{"compound": "CuZn", "space_group": "Pm-3m", "system": "(110)[1-11] shear loading, all other σij = 0", "method": "r²SCAN", "d(Cu–Cu) (most elongated Cu–Cu bond, shear strain γ = 6.1%) [angstrom]": 3.049, "d(Cu–Cu) (most elongated Cu–Cu bond, shear strain γ = 7%) [angstrom]": 3.071}